Nb₂Ir₂In(100) surface (P4/mbm, tetragonal), 11.5-Å-thick slab by rev-vdW-DF2 → density of states within about 0.2 eV of the Fermi level 0.818 states/eV per atom
HfV3C4 (R-3m), (11-20) surface, 6.0 Å film by BLYP → density of states within about 0.2 eV of the Fermi level 0.550 states/eV per atom
ordered In₀.₆Al₀.₄P(010) surface (C2/m, monoclinic), 7.5-Å-thick slab by r²SCAN → density of states within about 0.2 eV of the Fermi level 0.227 states/eV per atom
rhombohedral Ni₃Se₂(101̄0) surface (R32, rhombohedral), 10.3-Å-thick slab by HSE06 → density of states within about 0.2 eV of the Fermi level 0.287 states/eV per atom
TiGaAl(001) surface (I4₁/amd, tetragonal), 6.0-Å-thick slab by HSE06 → density of states within about 0.2 eV of the Fermi level 0.387 states/eV per atom
MnCo₅Zn₂(100) surface (I4/mmm, tetragonal), 4.0-Å-thick slab by HSE06 → density of states within about 0.2 eV of the Fermi level 0.303 states/eV per atom, spin polarisation near the Fermi level -15.76 %, largest spin moment on one atom 4.155 μB
Mg6ZnIn2 (P-62m) by mBEEF → density of states within about 0.2 eV of the Fermi level 0.440 states/eV per atom
MgIn₂Ga₂(100) surface (P4/mbm, tetragonal), 7.2-Å-thick slab by WC (remark: doubtful) → density of states within about 0.2 eV of the Fermi level 0.386 states/eV per atom
TiNiAs(001) surface (Pnma, orthorhombic), 10.6-Å-thick slab by r²SCAN → density of states within about 0.2 eV of the Fermi level 0.938 states/eV per atom
YScSi (I4/mmm, tetragonal) by LDA (VWN) → density of states within about 0.2 eV of the Fermi level 1.339 states/eV per atom
ScHfRhZn (P4mm, tetragonal) by r²SCAN → density of states within about 0.2 eV of the Fermi level 0.730 states/eV per atom, mean Fermi velocity 3.432 10⁵ m/s
Pt₂AuSn₆(101̄0) surface (P3̄1m, trigonal), 5.8-Å-thick slab by LDA → density of states within about 0.2 eV of the Fermi level 0.448 states/eV per atom